Computed values

According to HSE06, FePt3 (10-10) (space group P6_3/mmc) (9.5 Å thin film) has a WF of 5.18 eV.
At the BEEF-vdW level, Ta4IrC2 (space group Cmcm) shows a density of states within about 0.4 eV of the Fermi energy of 0.492 states/eV per atom.